{"formula": "fivefold-coordinated site on ScF3(100)", "case": "reaction Sc(PMe3)* + 3 F* → Sc vacancy + ScF3(PMe3)(g) at a top Sc atom (originally bonded to 5 F), cell area 1.62 nm²", "xc": "rev-vdW-DF2//r2SCAN+rVV10", "remark": "not checked against measurements; the vacancy's form may be peculiar to r2SCAN+rVV10", "energy to desorb the etch product [eV]": 5.26}
{"formula": "clean amorphous Al2O3 surface", "case": "reaction AlCl3(TMEDA)* + 3 H* (on O) → Al vacancy holding 3 H + AlCl3(TMEDA)(g) (TMEDA = tetramethylethylenediamine) at a top Al atom (originally bonded to 3 O), cell area 1.11 nm²", "xc": "RPBE//r2SCAN+rVV10", "remark": "not checked against measurements; a state may be metastable; one patch of a glass that a learned potential made", "energy to desorb the etch product [eV]": 0.63}
{"formula": "bare (100) facet of NiO", "case": "reaction Ni(OCH3)2* + 2 H* (on O) → Ni vacancy holding 2 H + Ni(OCH3)2(g) at a top Ni atom (originally bonded to 5 O), cell area 1.38 nm²", "xc": "HSE06-D3(BJ)//r2SCAN+rVV10", "remark": "not checked against measurements; another spin state is close in energy", "energy to desorb the etch product [eV]": 3.08}
{"formula": "(010) surface of YF3", "case": "reaction YH* + 2 F* → Y vacancy + YHF2(g) at a top Y atom (originally bonded to 8 F), cell area 1.66 nm²", "xc": "rev-vdW-DF2//r2SCAN+rVV10", "remark": "not checked against measurements", "energy to desorb the etch product [eV]": 5.57}
{"formula": "amorphous-state AlF3", "case": "reaction Al(HCOO)3* → Al vacancy + Al(HCOO)3(g) at a top Al atom (originally bonded to 5 F), cell area 1.39 nm²", "xc": "r2SCAN+rVV10", "remark": "not checked against measurements; one site of one small amorphous model", "energy to desorb the etch product [eV]": 4.42}
{"formula": "Ru(0001) with an adatom", "case": "reaction Ru(CO)* → Ru(CO)(g) at the added Ru atom (originally bonded to 3 Ru), cell area 1.57 nm²", "xc": "r2SCAN+rVV10", "remark": "not checked against measurements; its electronic state is in doubt", "energy to desorb the etch product [eV]": 4.41}
{"formula": "CoCl2(10-14)", "case": "reaction Co(NH3)2* + 2 Cl* → Co vacancy + CoCl2(NH3)2(g) at a top Co atom (originally bonded to 5 Cl), 1.49 nm² cell", "xc": "ωB97M-V//r2SCAN+rVV10", "remark": "not checked against measurements; another spin state is close in energy", "energy to desorb the etch product [eV]": 2.70}
{"formula": "NiCl2(10-14) with one added NiCl2 unit", "case": "reaction Ni* + 2 Cl* → NiCl2(g) at the added Ni atom (originally bonded to 4 Cl), cell area 1.44 nm²", "xc": "RPBE//r2SCAN+rVV10", "remark": "not checked against measurements; its electronic state is in doubt", "energy to desorb the etch product [eV]": 0.22}